Computed values

crystal, space group, case, functional, remark, result
SiGe (F-43m) with Ga on 6.25% of the Ge sites (1.5×10²¹ cm⁻³), -, "ordered alloy, periodic array of neutral dopants, at the undoped r2SCAN lattice, no spin-orbit coupling", LAK on r2SCAN geometries, not checked against measurements, "host-core-aligned shift of the valence band maximum (VBM) with doping 0.187 eV; fraction of spectral weight preserved at the valence band edge 96 %; proportion of the VBM wavefunction residing on Ga 6.1 %; CBM energy of the doped crystal relative to the pristine CBM, after alignment at the host cores 0.111 eV; conduction-band-edge spectral weight after doping 99 %; Ga character at the bottom of the conduction band 2.3 %"
c-In₂O₃, -, "Mo(In) center, lowest-energy configuration for each charge state", DFT-HSE06, the supercell may bias an open shell's anisotropy; not checked against measurements, "ε(+2/+1) − E_VBM at ΔV/V = -1.5% (hydrostatic) 2.265 eV; ε(+2/+1) − E_VBM at ΔV/V = +1.5% (hydrostatic) 2.326 eV; thermodynamic transition level +2/+1 above the valence band edge for -2% biaxial strain on (001), in the most stable defect orientation 2.245 eV; thermodynamic transition level +2/+1 above the valence band edge for +2% biaxial strain on (001), in the most stable defect orientation 2.362 eV; ε(+2/+1) − E_VBM for the lowest-energy orientation under [110] uniaxial stress at -1% strain 2.284 eV; ε(+2/+1) − E_VBM for the lowest-energy orientation under [110] uniaxial stress at +1% strain 2.314 eV"
monoclinic HfO2, P21/c, "Si on Hf's site next to a vacancy of O, in its lowest form at each charge", DFT-HSE06, not checked against measurements, "lowest eigenvalue of the elastic dipole tensor in charge state 0 (positive for lattice expansion) -0.2 eV; intermediate eigenvalue of the elastic dipole tensor in charge state 0 (positive for lattice expansion) 2.9 eV; highest principal component of the elastic dipole tensor, P_max (charge state 0, positive for expansion of the host) 5.8 eV"
the gas-phase dissociative ionization e⁻ + Hf(OMe)4(NHMe2) → Hf(OMe)3(NHMe2) + OCH3⁺ (rearranged) + 2 e⁻, -, -, PBE0-D3(BJ)//ωB97X-D3(BJ), not checked against measurements, thermochemical threshold Eth(0 K) 12.26 eV